{"formula": "tetragonal CsTlI2Br", "sg": "P4/mmm", "xc": "PBE", "ρ [g cm⁻³]": 4.798, "average nearest-neighbor distance [Å]": 3.299, "unit-cell parameter a [Å]": 6.260, "c [Å]": 5.926, "average distance from Br to its 2 nearest neighbors [Å]": 2.963, "average distance from I to its 2 nearest neighbors [Å]": 3.130}
{"formula": "tetragonal tungsten molybdenum oxide (WMoO6)", "sg": "P4mm", "case": "neutral missing tungsten atom (VW), 32-atom supercell, referenced to the pure elements", "xc": "PBEsol", "remark": "doubtful: the cell's symmetry or starting geometry may have kept it from a lower structure", "defect formation energy [eV]": 16.32}
{"formula": "rhombohedral MgSiTe3", "sg": "R3m", "case": "atomically thin sheet, 3L", "xc": "LDA", "density of states within about 0.2 eV of the Fermi energy [states/eV per atom]": 0.474}
{"formula": "tetragonal Co-Ni-Cu compound CoNiCu", "sg": "I4mm", "case": "(100) surface, slab thickness = 4.9 Å", "xc": "PBEsol", "magnetic moment per atom [μ_B/atom]": 0.79}
{"formula": "trigonal Co-Pd compound Co2Pd", "sg": "P-3m1", "case": "(11-20) surface, slab thickness = 6.4 Å", "xc": "LDA", "magnetic moment per atom [μ_B/atom]": 1.30}
{"formula": "In5GaTe2Se4", "case": "atomically thin sheet", "xc": "AM05", "conduction band minimum below the vacuum level [eV]": 4.13}
{"formula": "monoclinic Zn2Ge2AsP3", "sg": "C2", "xc": "PBE", "reciprocal of the direction-averaged inverse hole effective mass [m₀]": 0.146, "arithmetic mean of the Voigt and Reuss shear moduli [GPa]": 45.78, "E_VRH [GPa]": 112.8, "Γ-point frequency of the computational cell's topmost phonon branch [1/cm]": 361.9, "enthalpy of mixing ΔH_mix from the I-42d end members ZnGeP2 and ZnGeAs2 [meV atom⁻¹]": 4.090, "ν_VRH": 0.233}
{"formula": "cubic Li-Rh-Al compound LiRhAl2", "sg": "Fm-3m", "case": "(110) surface, slab thickness = 8.5 Å", "xc": "r²SCAN", "workfunction [eV]": 3.84}
{"formula": "monoclinic Na2Mg2SbP", "sg": "Cm", "xc": "PBEsol", "mean atomic volume [Å³ per atom]": 27.9}
{"formula": "rhombohedral lithium tantalum niobium oxide (Li2TaNbO6)", "sg": "R-3", "case": "(11-20) surface, slab thickness = 5.2 Å", "xc": "vdW-DF-C09", "ionization potential (IP) [eV]": 6.81}
{"formula": "monoclinic SnSi3CGe3", "sg": "Cm", "xc": "vdW-DF", "reciprocal of the direction-averaged inverse hole effective mass [m₀]": 0.196}
{"formula": "ScAlN2", "sg": "R-3m", "case": "neutral Sc vacancy, 28-atom cell", "xc": "HSE06", "remark": "doubtful: the moment doesn't fit the electron count, so bands are partly filled on this k-mesh", "calculated largest gap near E_F [eV]": 1.409, "calculated energy separation between the highest filled and lowest empty states [eV]": 0.000, "net spin magnetization integrated over the cell [μ_B]": 2.746, "maximum site-projected spin moment [μ_B]": 0.295}
{"formula": "monoclinic SnBiSbTe4", "sg": "C2/m", "case": "atomically thin sheet, 1 ML", "xc": "HSE06@PBE", "calculated band gap E_g [eV]": 0.98}
{"formula": "orthorhombic gallium aluminum antimonide (GaAl2Sb3)", "sg": "Imm2", "case": "(010) surface, slab thickness = 13.2 Å", "xc": "MACE-MPA-0 (machine-learned potential)", "surface energy γ [J m⁻²]": 0.53}
{"formula": "hexagonal NbWS2Se2", "sg": "P-6m2", "xc": "r²SCAN+rVV10", "remark": "doubtful", "density of states within about 0.4 eV of the Fermi energy [states/eV per atom]": 0.401}
{"formula": "α-PbO2-type magnesium hydride", "case": "neutral missing magnesium atom (VMg), H-rich limit, 24-atom supercell", "xc": "PBEsol", "remark": "doubtful: it includes the strain energy of another functional's geometry", "defect formation energy [eV]": 1.92}